Calculated properties

Compound, Symmetry, Case, Method, Remark, Result
ordered Ge0.7Si0.3, R3m, +1% biaxial strain in the (11-20) plane, PBE, -, strain energy per atom 2.035 meV atom⁻¹; mean in-plane normal stress in the tension-positive convention 1.574 GPa
Be3O4Zn, Amm2, +0.75% uniaxial strain along [010], MACE-MPA-0 (machine-learned potential), -, strain energy per atom 0.327 meV atom⁻¹; uniaxial stress (tension positive) 1.619 GPa
WMo3N4, P3m1, +0.8% biaxial strain in the (0001) plane, PET-OMat-S (machine-learned potential), -, strain energy per atom 2.860 meV atom⁻¹; mean in-plane normal stress in the tension-positive convention 5.545 GPa
HNi2, R-3m, +1% uniaxial strain along [0001], LAK, doubtful, strain energy per atom 0.578 meV atom⁻¹; uniaxial stress (tension positive) 2.289 GPa